## SnSe, ultrathin sheet
PBEsol results
calculated smallest direct gap: 0.726 eV

## YScAl2N4 (Pmm2), -3% uniaxial strain along [100]
PBEsol results
calculated smallest direct gap: 0.744 eV